First-principles data

| formula | space group | system | method | remark | result |
|---|---|---|---|---|---|
| gaseous Se(OEt) | - | name: ethoxoselenium | binary-encounter-Bethe (BEB) theory on G0W0 levels//ωB97X-D3(BJ) | not checked against measurements | electron-impact ionization rate coefficient (Maxwellian electrons, kT = 2 eV) 4.4e-16 m³/s; electron-impact ionization rate coefficient (Maxwellian electrons, kT = 3 eV) 3.1e-15 m³/s; electron-impact ionization rate coefficient (Maxwellian electrons, kT = 5 eV) 1.8e-14 m³/s; electron-impact ionization rate coefficient (Maxwellian electrons, kT = 10 eV) 8.6e-14 m³/s |
| quartz (SiO<sub>2</sub>) | P3<sub>2</sub>21 | complex formed by interstitial Li and substitutional Ga on the Si site (Li<sub>i</sub>–Ga<sub>Si</sub>), most stable configuration of each charge state | HSE06 | the supercell may bias an open shell's anisotropy; not checked against measurements | lowest principal value of the elastic dipole (positive if it expands the crystal) (charge +1, Fermi level at the valence band top) -1.2 eV; middle principal value of the elastic dipole (positive if it expands the crystal) (charge +1, Fermi level at the valence band top) 3.2 eV; highest principal value of the elastic dipole (positive if it expands the crystal) (charge +1, Fermi level at the valence band top) 5.6 eV |